HSE06 hybrid DFT gives the (100) surface plane of Pt4Si (P4/nmm, #129) (3.9 Å thick) (remark: doubtful) an electronic density of states near the Fermi level (within about 0.2 eV) of 0.415 states/eV per atom.
WC gives the (11-20) surface of NiAg2Cu4 (R3m) (5.3 Å film) an electronic density of states near the Fermi level (within about 0.2 eV) of 0.586 states/eV per atom, a spin polarisation near the Fermi level of -33.98 % and a highest spin moment of any atom of 0.508 μ_B.